DFT results

r²SCAN predicts that Au3 K2 in Immm (+1.2% biaxial strain in the (001) plane) has a mean density of states in a window of roughly ±0.2 eV centred on E_F of 0.197 states/eV per atom, a strain energy per atom of 3.037 meV atom⁻¹ and an avg. in-plane stress (+ = tension) of 1.419 GPa.